Computed values

| Formula | Symmetry | Case | Functional | Remark | Result |
|---|---|---|---|---|---|
| CdAlSbS | R3m | - | r2SCAN with spin–orbit coupling | The undoped crystal's own electrons and holes change the coefficient by 10 μV/K or more up to 10¹⁸ per cm³ at 600 K and up to 10¹⁹ at 900 K, and the second set's often at heavier doping and lower temperature too. Those values hang on the gap, and on giving electrons and holes the same relaxation time. r2SCAN usually makes a gap too narrow. HSE06 gives these bands a gap of 0.83 eV | number density of carriers of each sign without doping at room temperature 2.6e+14 cm^-3; number density of carriers of each sign without doping at 600 K 1e+17 cm^-3; number density of carriers of each sign without doping at 900 K 1e+18 cm^-3 |
| Cs2ZnCl4 | No. 62 | - | r2SCAN+rVV10 and r2SCAN | - | frequency ω of the strongest infrared-active mode 296 cm-1; infrared intensity I_IR of the strongest IR-active phonon 120 km/mol; summed IR intensity ΣI_IR 658 km/mol; highest infrared-active longitudinal optical mode frequency 314 cm-1 |
| SrB4O7 | Pmn21 | - | DFT-r2SCAN | - | average phonon frequency of the Sr atoms 131 cm-1; average phonon frequency of the B atoms 847 cm-1; average phonon frequency of the O atoms 603 cm-1 |
| Mg2AlSbO6 | No. 146 | - | DFT-r2SCAN | - | largest thickness-shear coupling k² 1.1 %; maximum e_31,f of a clamped film 0.36 C/m²; maximum piezoelectric energy-harvesting figure of merit (FOM) 1.2 GPa |
| Sr2CaUO6 | No. 14 | holes | r2SCAN with spin–orbit coupling | - | Seebeck coefficient S at T = 600 K and doping concentration 1e+18 cm⁻³ 768 μV/K; Seebeck coefficient S at T = 600 K and doping concentration 1e+19 cm⁻³ 569 μV/K; Seebeck coefficient S at T = 600 K and doping concentration 1e+20 cm⁻³ 371 μV/K; Seebeck coefficient S at T = 600 K and doping concentration 1e+21 cm⁻³ 177 μV/K |
| BiCuOSe | P4/nmm | - | DFT-r2SCAN | - | closest Bi–O contact distance 2.33 Å; closest Cu–Se contact distance 2.50 Å |
| BaNbSbO6 | No. 163 | - | DFT-r2SCAN | - | mean on-site interatomic force constant (IFC) for Ba 76 N/m; mean on-site interatomic force constant (IFC) for Nb 469 N/m; mean on-site interatomic force constant (IFC) for Sb 585 N/m; mean on-site interatomic force constant (IFC) for O 214 N/m |
| Sc2Si3 | Fdd2 | - | DFT-r2SCAN | - | dω/dP of the highest-frequency phonon 5.9 cm-1/GPa; mode Grüneisen parameter of the highest-frequency phonon 1.65; lowest mode Grüneisen constant from 50 cm-1 upwards 1.0; bulk modulus 108 GPa |